Relaxed structures from a DFT study of these cases:
- Al on In's site with added F near the interface of amorphous HfO2 on amorphous In2O3
- Al on In's site near the interface of amorphous HfO2 on amorphous In2O3

They can include metastable forms and reference structures, such as a clean host or a free molecule. Learned potentials proposed many of the starting structures, and made any amorphous part.

A periodic cell (AlFHf40In51O158, charge +1), relaxed in r2SCAN:
251
Lattice="11 0 0 0 11 0 0 0 26.2338" pbc="T T T"
O 10.882 9.502 0.018
Hf 7.713 8.145 0.219
Hf 5.61 5.473 0.339
O 9.518 7.148 0.26
O 5.828 9.467 0.262
O 10.985 4.597 0.447
O 3.914 6.445 0.512
In 9.825 0.244 0.621
O 1.068 0.844 0.571
In 1.816 5.713 0.58
O 7.724 0.89 0.741
O 2.72 3.7 0.998
O 2.792 9.694 1.106
In 5.725 0.35 1.39
In 0.771 2.921 1.419
In 4.296 8.291 1.393
O 3.782 1.29 1.594
O 6.542 7.164 1.641
O 8.683 9.359 1.654
O 9.915 1.997 1.87
In 10.744 8.344 1.9
In 7.936 2.87 2.047
O 5.578 4.618 2.125
O 1.544 7.278 2.08
In 2.134 0.165 2.447
O 6.098 2.034 2.627
In 4.182 3.085 2.705
O 1.038 4.795 2.921
O 0.218 10.198 3.092
O 8.228 4.689 3.153
O 5.663 10.165 3.214
O 1.392 1.973 3.294
In 7.532 9.183 3.334
O 4.293 7.484 3.376
In 6.45 5.974 3.474
In 10.161 5.349 3.614
O 10.011 7.459 3.717
In 2.372 6.447 3.797
In 10.31 1.403 3.89
O 8.273 1.943 4.051
O 3.504 4.53 4.199
In 6.367 0.942 4.523
O 7.164 7.598 4.517
O 2.731 10.552 4.472
O 4.36 2.018 4.635
O 10.423 3.413 4.712
In 1.563 3.626 4.686
In 4.284 9.037 4.828
O 7.936 10.411 4.951
In 0.855 9.611 5.064
O 2.284 8.043 5.287
In 8.318 3.614 5.404
O 6.407 5.046 5.43
O 1.281 5.594 5.619
In 8.97 7.53 5.644
O 10.751 0.482 5.69
O 9.271 5.503 5.716
In 4.809 3.727 5.813
In 3.238 0.884 6.088
O 6.719 2.431 6.14
O 5.175 10.703 6.098
O 1.87 2.581 6.459
O 10.402 8.887 6.463
O 4.675 7.889 6.614
In 9.043 10.567 6.659
In 2.655 6.709 7.002
In 10.766 4.977 7.104
In 6.059 6.312 7.171
O 7.626 7.883 7.214
O 4.206 5.175 7.298
O 9.69 3.097 7.427
In 0.361 1.585 7.521
O 4.253 2.317 7.456
O 1.928 10.889 7.505
In 6.06 1.323 7.729
In 5.839 9.283 7.794
O 7.475 10.765 8.084
O 1.591 5.014 8.207
O 10.147 6.586 8.347
O 10.201 0.06 8.399
In 3.002 3.589 8.535
O 7.306 5.147 8.627
O 1.766 7.688 8.592
In 0.332 9.16 8.553
O 4.767 10.857 8.85
In 8.289 7.17 9.145
O 5.992 7.643 9.126
In 8.692 3.457 9.309
O 1.552 2.119 9.385
In 2.701 0.24 9.469
O 6.662 2.359 9.484
In 0.747 6.111 9.779
O 9.582 8.865 9.796
O 10.417 4.414 9.927
In 8.772 10.804 10.049
In 6.028 4.436 10.17
O 4.048 4.006 10.278
O 1.382 9.91 10.333
In 5.734 0.696 10.58
O 9.323 1.799 10.612
O 6.829 9.975 10.872
In 0.426 2.992 11.012
O 3.766 0.763 11.2
O 7.925 7.293 11.245
O 3.584 7.387 11.217
In 5.692 7.954 11.171
O 7.811 4.186 11.308
O 1.621 4.838 11.507
O 0.439 7.221 11.524
O 5.73 5.859 11.718
In 2.028 8.6 11.788
In 9.659 8.315 11.924
In 3.639 5.395 11.973
F 1.207 0.685 12.209
O 9.038 10.397 12.257
In 8.257 2.492 12.412
O 6.394 1.298 12.472
In 3.92 1.906 12.838
O 1.558 2.049 12.793
O 10.26 3.531 12.791
In 7.656 5.792 12.753
In 0.184 5.489 13.014
O 4.487 3.775 13.158
O 5.764 8.707 13.171
In 7.043 10.344 13.168
O 9.473 6.731 13.447
O 0.01 9.173 13.448
O 3.048 9.027 13.533
Al 9.97 10.687 13.806
O 9.201 1.414 13.983
O 7.212 3.485 14.155
O 3.969 6.099 14.173
O 1.374 4.09 14.309
O 3.708 0.898 14.578
Hf 0.091 2.576 14.559
O 6.72 6.012 14.611
O 0.814 6.574 14.741
Hf 4.478 8.112 14.734
O 8.825 9.511 14.722
In 2.138 10.45 14.692
O 0.337 0.472 14.763
Hf 5.401 4.36 14.863
O 6.841 0.36 15.14
Hf 10.497 8.052 15.198
Hf 2.399 5.516 15.524
Hf 7.898 2.212 15.607
O 9.686 3.574 15.636
O 6.178 8.446 15.809
O 1.195 8.936 15.776
O 3.553 3.863 15.917
O 3.796 9.756 16.076
Hf 4.888 0.586 16.236
O 5.869 2.62 16.248
O 9.208 6.547 16.274
O 3.323 7.194 16.345
O 0.947 2.237 16.505
Hf 7.13 6.856 16.479
O 9.118 0.859 16.591
Hf 8.049 10.108 16.555
O 5.665 5.385 16.748
O 10.054 9.466 16.98
Hf 9.379 4.737 17.257
O 1.661 5.02 17.343
O 8.007 3.248 17.448
Hf 2.304 8.57 17.398
Hf 0.026 0.728 17.496
O 6.225 10.721 17.503
O 3.625 1.167 17.64
Hf 2.535 3.111 17.626
O 7.834 8.389 17.758
Hf 6.219 3.996 18.023
O 1.479 10.413 17.979
O 0.657 7.496 18.081
O 7.644 5.617 18.253
O 4.362 3.445 18.541
O 10.568 4.454 18.774
O 8.447 10.411 18.839
Hf 9.962 8.625 18.861
O 1.455 1.702 18.961
O 10.045 1.582 19.059
O 3.206 9.077 19.206
Hf 6.551 9.687 19.169
Hf 1.177 5.84 19.337
Hf 2.905 0.177 19.409
O 5.825 7.846 19.363
O 3.109 6.304 19.527
O 2.105 3.916 19.623
O 9.023 7.218 19.91
O 4.962 10.763 19.925
Hf 0.216 2.958 20.149
O 6.103 4.472 20.082
Hf 7.13 6.406 20.214
O 10.482 9.942 20.272
Hf 8.913 0.613 20.462
Hf 4.061 3.677 20.518
Hf 4.005 7.669 20.505
O 7.188 1.816 20.608
O 0.458 7.469 20.589
O 3.634 1.722 20.804
O 7.174 10.253 21.085
O 0.269 4.94 21.167
O 1.91 10.764 21.227
O 8.415 5.143 21.289
O 9.566 2.501 21.358
O 5.465 6.662 21.496
Hf 5.614 0.797 21.565
Hf 0.84 9.108 21.742
Hf 7.433 3.504 21.848
Hf 9.881 6.547 21.837
O 1.076 2.493 22
O 3.181 4.74 21.971
O 7.787 7.6 22.004
O 2.76 8.074 22.028
O 5.354 2.867 22.157
O 9.311 0.139 22.402
O 10.002 8.537 22.639
O 4.242 10.931 22.737
Hf 2.462 1.083 22.834
Hf 8.042 9.566 22.903
Hf 1.308 4.468 23.017
O 6.446 4.801 23.198
O 0.66 6.491 23.173
Hf 10.223 1.81 23.302
Hf 6.46 6.822 23.376
O 6.772 0.343 23.526
O 8.199 2.798 23.528
Hf 4.425 4.414 23.614
O 6.156 8.852 23.644
O 0.804 0.618 23.836
O 2.987 2.838 23.818
O 1.149 9.054 23.825
O 9.231 6.289 23.895
O 4.538 6.458 23.939
O 10.75 3.683 24.017
Hf 2.612 7.323 24.003
O 2.488 5.24 24.504
Hf 5.023 10.316 24.544
Hf 10.47 7.884 24.686
O 8.589 9.03 24.81
O 3.138 0.45 24.868
O 3.517 8.925 24.913
O 9.352 1.149 25.031
Hf 7.423 1.794 25.114
In 9.408 4.782 25.356
O 6.886 6.573 25.404
O 4.987 3.892 25.502
O 5.481 1.137 25.591
O 1.269 7.365 25.604
Hf 1.781 10.112 25.559
In 3.548 2.259 25.881
O 7.823 3.641 26.21

A periodic cell (AlFHf40In51O158, charge +1), relaxed in r2SCAN:
251
Lattice="11 0 0 0 11 0 0 0 26.2338" pbc="T T T"
O 10.891 9.502 0.011
O 9.513 7.156 0.242
Hf 7.708 8.17 0.181
O 5.846 9.488 0.239
Hf 5.565 5.495 0.308
O 10.983 4.601 0.451
O 3.889 6.484 0.523
In 9.835 0.244 0.602
O 1.079 0.84 0.57
In 1.804 5.728 0.585
O 7.731 0.896 0.735
O 2.719 3.707 0.992
O 2.807 9.675 1.111
In 5.728 0.364 1.37
In 0.778 2.92 1.418
In 4.346 8.312 1.433
O 3.781 1.292 1.58
O 8.67 9.358 1.641
O 6.519 7.236 1.672
O 9.923 1.992 1.861
In 10.695 8.326 1.886
In 7.94 2.848 2.033
O 5.553 4.626 2.09
O 1.478 7.257 2.113
In 2.139 0.151 2.437
O 6.095 2.036 2.632
In 4.172 3.078 2.698
O 1.032 4.768 2.937
O 8.213 4.662 3.146
O 0.202 10.183 3.079
O 5.619 10.135 3.171
O 1.395 1.952 3.299
In 7.465 9.102 3.277
O 4.244 7.464 3.4
In 6.439 5.928 3.458
In 10.147 5.314 3.612
O 9.886 7.412 3.672
In 2.348 6.423 3.814
In 10.312 1.372 3.869
O 8.273 1.897 4.05
O 3.494 4.495 4.208
In 6.356 0.9 4.507
O 7.039 7.575 4.54
O 2.715 10.517 4.464
O 4.348 1.972 4.624
O 10.408 3.382 4.696
In 1.546 3.602 4.703
In 4.262 8.999 4.857
O 7.892 10.34 4.901
In 0.837 9.581 5.031
O 2.247 8.019 5.324
In 8.319 3.554 5.425
O 6.408 4.985 5.415
O 1.256 5.57 5.637
In 8.867 7.473 5.597
O 10.74 0.436 5.678
In 4.808 3.673 5.81
O 9.258 5.463 5.75
In 3.221 0.852 6.074
O 6.708 2.361 6.146
O 5.153 10.647 6.11
O 10.32 8.821 6.36
O 1.832 2.557 6.486
In 9.001 10.548 6.597
O 4.633 7.849 6.655
In 2.639 6.697 7.042
In 10.748 4.948 7.145
In 6.034 6.264 7.138
O 7.599 7.81 7.24
O 4.191 5.13 7.282
O 4.232 2.266 7.445
O 9.668 3.038 7.401
In 0.341 1.484 7.534
O 1.957 10.851 7.511
In 6.025 1.251 7.741
In 5.822 9.233 7.83
O 7.466 10.708 8.048
O 1.595 5.043 8.208
O 10.157 6.621 8.405
In 0.065 8.845 8.408
O 10.203 10.895 8.367
In 2.928 3.523 8.485
O 7.284 5.094 8.584
O 1.734 7.713 8.659
O 4.772 10.808 8.909
In 8.208 7.076 9.2
O 5.958 7.601 9.16
In 8.683 3.395 9.295
In 2.725 0.208 9.435
O 1.52 2.023 9.35
O 6.629 2.277 9.469
O 9.496 8.818 9.826
O 10.473 4.286 9.856
In 0.757 6.027 9.852
In 8.691 10.769 10.018
In 5.952 4.325 10.064
O 3.972 3.956 10.22
O 9.346 1.727 10.547
F 1.445 9.865 10.516
In 5.657 0.711 10.704
O 6.786 9.949 10.847
In 0.388 2.806 11.044
O 3.666 0.804 11.215
O 7.737 4.083 11.2
In 5.615 7.956 11.183
O 7.929 7.176 11.3
O 3.45 7.398 11.294
O 1.628 4.765 11.482
O 5.642 5.817 11.57
O 0.304 7.129 11.595
In 9.588 8.332 11.934
In 3.617 5.355 11.958
In 1.88 8.454 12.136
O 9.064 10.374 12.262
O 6.609 1.234 12.444
In 8.317 2.462 12.383
O 1.234 1.761 12.723
In 7.437 5.601 12.687
In 3.285 2.037 12.831
O 10.226 3.502 12.763
In 0.256 5.365 13.016
O 4.427 3.681 13.118
O 5.808 8.679 13.156
In 7.087 10.319 13.183
O 0.186 9.274 13.356
O 9.308 5.928 13.566
O 3.158 9.055 13.614
O 9.184 7.362 13.826
Al 10.059 10.704 13.799
O 9.275 1.396 13.973
O 7.214 3.533 14.102
O 3.902 6.084 14.12
O 1.399 4.102 14.34
Hf 0.16 2.51 14.48
O 6.547 6.067 14.542
O 3.686 0.97 14.563
O 0.803 6.644 14.65
Hf 4.564 8.064 14.749
In 2.197 10.482 14.745
Hf 5.342 4.318 14.834
O 8.987 9.586 14.777
O 0.336 0.418 14.958
O 6.883 0.35 15.128
Hf 10.537 8.11 15.35
Hf 2.369 5.555 15.507
Hf 7.944 2.231 15.561
O 9.717 3.537 15.602
O 6.279 8.473 15.79
O 1.289 8.941 15.791
O 3.554 3.91 15.913
O 3.882 9.758 16.099
Hf 4.917 0.61 16.194
O 5.889 2.632 16.202
O 9.298 6.544 16.329
O 3.383 7.185 16.344
Hf 7.201 6.846 16.42
O 0.992 2.274 16.48
O 9.109 0.886 16.614
Hf 8.073 10.133 16.57
O 5.718 5.385 16.712
O 10.113 9.515 17.037
Hf 9.434 4.694 17.222
O 1.639 5.044 17.328
Hf 0.069 0.725 17.421
O 8.025 3.249 17.411
Hf 2.389 8.578 17.412
O 6.247 10.749 17.495
O 3.66 1.194 17.613
Hf 2.548 3.127 17.61
O 7.868 8.379 17.739
Hf 6.248 4.005 17.993
O 1.539 10.425 17.957
O 0.691 7.52 18.052
O 7.674 5.618 18.227
O 4.384 3.473 18.521
O 10.582 4.439 18.775
O 8.453 10.4 18.844
O 1.49 1.716 18.935
Hf 10.003 8.629 18.892
O 10.088 1.56 19.037
O 3.249 9.092 19.23
Hf 6.554 9.702 19.155
Hf 1.187 5.848 19.316
Hf 2.934 0.203 19.387
O 5.841 7.858 19.375
O 3.117 6.327 19.501
O 2.123 3.934 19.606
O 9.052 7.206 19.906
O 4.986 10.807 19.901
Hf 0.239 2.951 20.124
O 6.133 4.479 20.061
Hf 7.155 6.408 20.178
O 10.498 9.955 20.29
Hf 8.935 0.625 20.439
Hf 4.082 3.693 20.496
Hf 4.026 7.66 20.513
O 7.208 1.826 20.596
O 0.472 7.498 20.564
O 3.646 1.744 20.794
O 7.173 10.264 21.078
O 0.287 4.96 21.155
O 1.933 10.773 21.214
O 9.585 2.514 21.334
O 8.422 5.16 21.295
Hf 5.63 0.813 21.549
O 5.489 6.641 21.496
Hf 0.863 9.123 21.742
Hf 7.45 3.513 21.832
Hf 9.894 6.559 21.827
O 1.091 2.506 21.989
O 3.197 4.754 21.955
O 7.801 7.623 21.985
O 2.776 8.067 22.032
O 5.372 2.885 22.138
O 9.315 0.156 22.387
O 10.018 8.549 22.634
O 4.258 10.943 22.723
Hf 2.473 1.089 22.819
Hf 8.051 9.578 22.882
Hf 1.317 4.48 22.999
O 6.469 4.793 23.214
O 0.658 6.501 23.173
Hf 10.236 1.819 23.282
Hf 6.498 6.813 23.361
O 6.784 0.344 23.52
O 8.215 2.794 23.508
Hf 4.441 4.418 23.593
O 6.177 8.844 23.65
O 0.813 0.623 23.813
O 3.005 2.843 23.805
O 1.167 9.057 23.823
O 9.214 6.304 23.886
O 10.759 3.696 24.005
O 4.569 6.455 23.956
Hf 2.633 7.325 24.007
O 2.498 5.247 24.489
Hf 5.037 10.323 24.527
Hf 10.479 7.893 24.675
O 8.606 9.052 24.801
O 3.143 0.449 24.862
O 3.534 8.93 24.902
O 9.368 1.155 25.019
Hf 7.439 1.797 25.096
In 9.413 4.788 25.344
O 6.885 6.577 25.42
O 4.976 3.905 25.495
O 5.489 1.154 25.576
O 1.279 7.375 25.602
Hf 1.802 10.1 25.561
In 3.547 2.265 25.866
O 7.844 3.628 26.195

A periodic cell (AlFHf40In51O158, charge +1), relaxed in r2SCAN:
251
Lattice="11 0 0 0 11 0 0 0 26.2338" pbc="T T T"
O 10.885 9.483 0.007
O 9.521 7.13 0.239
Hf 7.722 8.138 0.206
O 5.846 9.472 0.226
Hf 5.542 5.498 0.307
O 10.985 4.579 0.423
O 3.865 6.479 0.525
In 9.836 0.236 0.596
O 1.074 0.823 0.554
In 1.788 5.716 0.632
O 7.737 0.87 0.72
O 2.724 3.689 0.982
O 2.808 9.677 1.103
In 5.738 0.35 1.367
In 0.777 2.902 1.399
In 4.344 8.307 1.429
O 3.792 1.281 1.576
O 6.494 7.21 1.637
O 8.686 9.344 1.643
O 9.919 1.981 1.858
In 10.736 8.363 1.916
In 7.945 2.865 2.027
O 5.569 4.63 2.086
O 1.514 7.286 2.113
In 2.143 0.151 2.44
O 6.111 2.031 2.609
In 4.196 3.079 2.687
O 1.042 4.787 2.889
O 8.234 4.702 3.082
O 0.225 10.197 3.109
O 5.656 10.157 3.18
O 1.394 1.962 3.275
In 7.514 9.168 3.313
O 4.282 7.483 3.4
In 6.464 5.955 3.451
In 10.158 5.337 3.582
O 9.965 7.443 3.687
In 2.376 6.458 3.813
In 10.308 1.396 3.881
O 8.273 1.963 4.053
O 3.515 4.519 4.182
In 6.377 0.938 4.528
O 7.129 7.591 4.507
O 2.746 10.55 4.454
O 4.386 2.012 4.622
O 10.431 3.416 4.701
In 1.575 3.616 4.658
In 4.291 9.029 4.854
O 7.946 10.403 4.923
In 0.879 9.64 5.102
O 2.292 8.054 5.318
In 8.33 3.6 5.441
O 6.433 5.02 5.414
O 1.303 5.597 5.583
In 8.957 7.534 5.604
O 10.733 0.484 5.687
O 9.277 5.507 5.687
In 4.819 3.718 5.81
In 3.253 0.882 6.07
O 5.174 10.68 6.094
O 6.732 2.403 6.168
O 1.868 2.563 6.427
O 10.403 8.866 6.464
O 4.683 7.882 6.646
In 9.037 10.548 6.653
In 10.796 4.986 7.044
In 2.678 6.705 7.014
In 6.083 6.302 7.164
O 7.651 7.875 7.196
O 4.229 5.169 7.284
O 9.715 3.131 7.434
In 0.363 1.584 7.516
O 4.248 2.308 7.45
O 1.926 10.863 7.452
In 6.065 1.343 7.795
In 5.841 9.284 7.822
O 7.47 10.756 8.074
O 1.605 4.998 8.159
O 10.191 0.066 8.387
O 10.116 6.434 8.434
In 2.999 3.575 8.545
In 0.34 9.177 8.546
O 7.33 5.118 8.622
O 1.724 7.647 8.59
O 4.78 10.868 8.882
In 8.292 7.168 9.143
O 6.048 7.612 9.118
In 8.794 3.538 9.345
In 2.733 0.259 9.419
O 1.567 2.088 9.366
O 6.621 2.333 9.559
In 0.78 6.039 9.787
O 9.564 8.879 9.769
In 8.707 10.812 10.031
O 10.572 4.284 10.095
In 6.046 4.4 10.164
O 1.437 9.91 10.248
O 4.053 4.038 10.259
O 9.278 1.799 10.567
In 5.672 0.706 10.7
O 6.759 9.935 10.84
In 0.429 2.706 11.149
O 3.686 0.803 11.238
O 3.681 7.42 11.173
In 5.756 7.966 11.172
O 7.849 4.202 11.285
O 7.981 7.281 11.282
O 1.72 4.968 11.52
O 0.442 7.301 11.496
O 5.783 5.86 11.709
In 2.114 8.61 11.653
In 9.667 8.37 11.905
In 3.706 5.433 11.963
F 0.212 0.556 12.059
O 8.932 10.374 12.271
In 8.256 2.482 12.385
O 6.548 1.227 12.491
In 7.705 5.758 12.749
In 3.534 2.047 12.836
O 10.184 3.618 12.822
In 0.167 5.509 12.829
O 1.544 2.461 12.975
O 4.54 3.764 13.112
O 5.698 8.708 13.202
In 7.05 10.282 13.228
Al 10.263 10.97 13.404
O 9.56 6.717 13.486
O 2.927 9.031 13.499
O 10.812 9.252 13.547
O 9.317 1.469 13.955
O 7.231 3.482 14.131
O 3.969 6.11 14.19
O 3.762 0.896 14.522
Hf 0.166 2.714 14.479
O 0.991 4.67 14.574
O 6.761 5.998 14.582
Hf 4.405 8.114 14.702
In 2.151 10.477 14.7
O 0.402 0.51 14.835
Hf 5.429 4.328 14.812
O 8.359 9.059 14.817
O 1.07 7.168 14.99
Hf 10.129 8.083 15.138
O 6.871 0.371 15.153
Hf 7.948 2.231 15.586
Hf 2.467 5.544 15.616
O 1.151 8.5 15.632
O 9.64 3.562 15.665
O 3.505 3.831 15.848
O 5.931 8.353 15.942
O 3.667 9.772 16.047
Hf 4.895 0.634 16.184
O 5.869 2.623 16.213
O 9.205 6.507 16.286
Hf 7.077 6.862 16.435
O 3.347 7.223 16.418
O 9.132 0.833 16.55
O 0.958 2.368 16.468
Hf 8.006 10.123 16.523
O 5.642 5.361 16.697
O 10.03 9.409 16.828
Hf 9.358 4.712 17.269
Hf 0.057 0.79 17.351
O 1.766 5.059 17.432
O 7.987 3.211 17.473
Hf 2.322 8.543 17.476
O 6.175 10.683 17.47
O 3.651 1.179 17.625
Hf 2.541 3.111 17.642
O 7.809 8.379 17.739
O 1.485 10.402 17.702
Hf 6.211 3.998 18
O 7.606 5.62 18.225
O 0.665 7.527 18.173
O 4.361 3.466 18.527
O 10.6 4.435 18.756
Hf 9.896 8.614 18.769
O 8.444 10.395 18.779
O 1.471 1.663 18.899
O 10.075 1.545 19.002
Hf 6.54 9.664 19.135
O 3.157 9.069 19.239
Hf 2.922 0.181 19.383
Hf 1.19 5.825 19.393
O 5.817 7.834 19.383
O 2.109 3.872 19.649
O 3.127 6.29 19.583
O 9.067 7.18 19.868
O 4.951 10.729 19.907
Hf 0.221 2.924 20.124
O 6.112 4.458 20.071
Hf 7.145 6.39 20.201
O 10.492 9.87 20.199
Hf 8.926 0.592 20.403
Hf 4.073 3.663 20.515
O 7.194 1.783 20.57
Hf 4.032 7.649 20.557
O 0.522 7.391 20.696
O 3.643 1.695 20.758
O 7.185 10.225 21.04
O 0.266 4.893 21.177
O 1.906 10.751 21.186
O 9.569 2.472 21.31
O 8.419 5.12 21.266
Hf 5.628 0.763 21.547
O 5.485 6.627 21.515
Hf 0.84 9.088 21.732
Hf 7.439 3.474 21.812
Hf 9.891 6.52 21.839
O 1.073 2.453 21.983
O 3.191 4.717 21.968
O 7.805 7.583 21.962
O 5.359 2.832 22.13
O 2.783 8.051 22.067
O 9.333 0.102 22.337
O 10.012 8.515 22.631
O 4.241 10.906 22.71
Hf 2.462 1.052 22.82
Hf 8.049 9.544 22.869
Hf 1.31 4.43 23.027
O 6.462 4.757 23.186
O 0.611 6.423 23.241
Hf 10.225 1.771 23.264
Hf 6.531 6.774 23.385
O 6.775 0.304 23.475
O 8.205 2.741 23.478
Hf 4.437 4.393 23.608
O 6.167 8.809 23.613
O 0.806 0.575 23.808
O 2.984 2.812 23.802
O 1.157 9.012 23.822
O 9.155 6.273 23.871
O 10.742 3.638 24.004
O 4.593 6.419 23.99
Hf 2.635 7.292 24.032
O 2.512 5.214 24.488
Hf 5.037 10.284 24.52
Hf 10.476 7.855 24.683
O 8.585 9.003 24.785
O 3.143 0.421 24.852
O 3.534 8.903 24.906
O 9.354 1.09 24.985
Hf 7.437 1.772 25.092
In 9.41 4.766 25.333
O 6.898 6.542 25.426
O 4.985 3.875 25.499
O 5.494 1.12 25.552
O 1.283 7.354 25.617
Hf 1.796 10.077 25.557
In 3.549 2.236 25.866
O 7.864 3.58 26.168

A periodic cell (AlFHf40In51O158, charge +1), relaxed in HSE06:
251
Lattice="11 0 0 0 11 0 0 0 26.2338" pbc="T T T"
O 10.882 9.511 0.033
Hf 7.708 8.13 0.235
Hf 5.508 5.549 0.322
O 9.507 7.189 0.314
O 5.782 9.486 0.302
O 10.957 4.565 0.459
In 9.823 0.242 0.63
O 1.052 0.875 0.567
O 3.814 6.495 0.551
O 7.733 0.86 0.745
In 1.746 5.716 0.679
O 2.701 3.702 0.994
O 2.746 9.746 1.101
In 5.726 0.385 1.399
In 0.766 2.896 1.387
In 4.224 8.342 1.396
O 3.79 1.33 1.609
O 6.471 7.174 1.631
O 8.64 9.357 1.69
O 9.906 1.979 1.897
In 10.701 8.37 1.909
In 7.951 2.873 2.032
O 5.558 4.656 2.098
O 1.489 7.322 2.118
In 2.12 0.205 2.439
O 6.125 2.066 2.633
In 4.199 3.123 2.697
O 1.049 4.853 2.918
O 8.268 4.716 3.065
O 0.206 10.229 3.089
O 1.377 2.015 3.289
In 7.454 9.247 3.335
O 5.64 10.267 3.262
In 6.545 5.944 3.419
O 4.182 7.638 3.392
In 10.163 5.36 3.595
O 9.996 7.449 3.716
In 2.35 6.53 3.829
In 10.313 1.483 3.913
O 8.277 2.026 4.113
O 3.508 4.561 4.188
O 7.135 7.612 4.458
O 2.699 10.636 4.493
In 6.372 1.013 4.567
O 4.402 2.076 4.656
O 10.441 3.478 4.724
In 1.578 3.686 4.668
In 4.238 9.127 4.869
In 0.829 9.676 5.029
O 7.898 10.457 4.953
O 2.238 8.131 5.347
O 6.437 5.069 5.415
In 8.344 3.632 5.5
O 1.311 5.658 5.622
In 8.92 7.549 5.576
O 10.736 0.531 5.7
O 9.27 5.535 5.734
In 4.824 3.788 5.809
In 3.247 0.972 6.092
O 6.736 2.449 6.232
O 5.124 10.743 6.171
O 10.332 8.932 6.382
O 1.853 2.658 6.451
In 9.009 10.641 6.641
O 4.653 7.975 6.656
In 2.659 6.817 7.034
In 10.793 5.063 7.091
In 6.046 6.388 7.132
O 4.203 5.267 7.235
O 7.623 7.888 7.176
In 0.381 1.604 7.537
O 4.248 2.4 7.48
O 9.718 3.182 7.454
O 2.006 0.048 7.567
In 6.048 1.424 7.878
In 5.793 9.388 7.851
O 7.467 10.828 8.079
O 1.599 5.147 8.199
O 10.224 0.026 8.381
O 10.186 6.691 8.372
In 0.118 8.993 8.413
In 2.981 3.698 8.496
O 7.307 5.199 8.623
O 1.741 7.807 8.636
O 4.816 10.988 9.03
In 8.255 7.2 9.112
O 6.028 7.745 9.128
In 8.718 3.55 9.334
O 1.522 2.241 9.369
In 2.796 0.51 9.454
O 6.639 2.404 9.621
In 0.772 6.129 9.831
O 9.533 8.915 9.788
O 10.455 4.465 9.975
In 8.7 10.871 10.041
O 4.052 4.198 10.168
In 6.05 4.468 10.183
F 1.63 9.986 10.335
O 9.353 1.868 10.563
In 5.63 0.815 10.9
O 6.823 10.053 10.909
In 0.328 2.945 11.076
O 3.679 7.381 11.128
O 7.94 7.302 11.211
In 5.771 7.997 11.194
O 3.612 1.076 11.315
O 7.85 4.254 11.299
O 1.646 4.892 11.53
O 0.494 7.362 11.512
O 5.767 5.874 11.73
In 2.202 8.538 11.812
In 9.629 8.329 11.887
In 3.699 5.379 11.965
O 9.24 10.461 12.179
In 8.315 2.584 12.424
O 6.762 1.209 12.528
O 0.855 1.593 12.668
In 7.687 5.828 12.761
O 10.226 3.704 12.866
O 0.82 9.89 12.908
In 3.014 2.179 13.031
In 0.212 5.533 12.991
O 4.441 3.634 13.09
O 5.896 8.684 13.195
In 7.275 10.27 13.226
Al 10.528 0.19 13.315
O 9.506 6.754 13.386
O 3.2 8.948 13.549
O 10.762 9.168 13.576
O 9.346 1.471 13.923
O 3.966 6.018 14.123
O 7.245 3.48 14.165
O 1.618 3.89 14.174
O 3.609 0.94 14.563
Hf 0.129 2.618 14.583
O 6.677 6.02 14.559
Hf 4.563 7.999 14.716
In 2.206 10.368 14.724
Hf 5.402 4.266 14.789
O 0.758 6.402 14.793
O 8.602 8.993 14.85
O 0.413 0.498 14.947
O 6.922 0.284 15.135
Hf 10.401 7.955 15.335
Hf 2.429 5.456 15.513
Hf 7.933 2.148 15.587
O 9.68 3.546 15.66
O 1.195 8.821 15.699
O 3.604 3.82 15.916
O 6.084 8.353 15.946
O 3.813 9.716 16.06
Hf 4.898 0.547 16.18
O 5.897 2.545 16.197
O 9.241 6.435 16.317
O 3.328 7.133 16.296
Hf 7.158 6.809 16.447
O 0.938 2.334 16.542
Hf 8.073 10.021 16.523
O 9.14 0.785 16.555
O 5.724 5.3 16.675
O 10.066 9.369 16.972
Hf 9.367 4.645 17.305
O 1.733 4.99 17.349
Hf 2.307 8.525 17.345
Hf 0.07 0.708 17.382
O 8.001 3.153 17.455
O 6.234 10.678 17.473
O 3.665 1.117 17.61
Hf 2.574 3.071 17.634
O 7.843 8.321 17.778
O 1.507 10.381 17.891
Hf 6.227 3.941 17.991
O 0.663 7.452 18.069
O 7.636 5.555 18.249
O 4.398 3.382 18.549
O 10.611 4.394 18.773
O 8.469 10.341 18.836
O 1.51 1.649 18.935
Hf 9.959 8.574 18.882
O 10.1 1.503 19.023
Hf 6.562 9.641 19.132
O 3.187 9.02 19.177
Hf 1.203 5.795 19.329
Hf 2.92 0.12 19.378
O 5.829 7.809 19.398
O 2.135 3.867 19.618
O 3.121 6.268 19.553
O 9.022 7.163 19.925
O 4.967 10.694 19.921
Hf 0.255 2.888 20.122
O 6.116 4.432 20.074
Hf 7.125 6.362 20.226
O 10.494 9.888 20.286
Hf 8.949 0.559 20.436
Hf 4.092 3.622 20.52
Hf 4.006 7.648 20.512
O 7.215 1.766 20.621
O 0.452 7.43 20.58
O 3.663 1.661 20.797
O 7.184 10.205 21.07
O 0.288 4.891 21.153
O 1.932 10.707 21.219
O 9.617 2.423 21.332
O 8.418 5.098 21.302
Hf 5.637 0.737 21.545
O 5.457 6.628 21.52
Hf 7.427 3.463 21.849
Hf 9.893 6.501 21.84
Hf 0.847 9.058 21.752
O 1.107 2.443 21.988
O 3.207 4.686 21.961
O 7.79 7.548 22.028
O 2.761 8.034 22.048
O 5.372 2.82 22.146
O 9.32 0.086 22.391
O 10.003 8.482 22.649
O 4.264 10.904 22.744
Hf 2.5 1.053 22.809
Hf 8.039 9.526 22.897
Hf 1.328 4.431 22.987
O 0.677 6.45 23.145
O 6.444 4.767 23.201
Hf 10.249 1.746 23.276
Hf 6.449 6.792 23.39
O 6.783 0.294 23.529
O 8.232 2.748 23.509
Hf 4.422 4.388 23.619
O 6.15 8.821 23.66
O 0.845 0.56 23.822
O 3.014 2.802 23.814
O 9.27 6.231 23.935
O 1.129 8.996 23.851
O 10.787 3.611 24.002
O 4.547 6.426 24.014
Hf 2.59 7.282 24.033
O 2.501 5.203 24.459
Hf 5.021 10.295 24.56
Hf 10.452 7.846 24.707
O 8.574 8.985 24.812
O 3.161 0.453 24.878
O 3.482 8.923 24.927
O 9.379 1.091 25.016
Hf 7.454 1.738 25.101
In 9.436 4.665 25.302
O 6.876 6.558 25.422
O 4.974 3.907 25.525
Hf 1.762 10.143 25.524
O 5.499 1.131 25.592
O 1.223 7.271 25.609
In 3.566 2.267 25.881
O 7.897 3.542 26.183
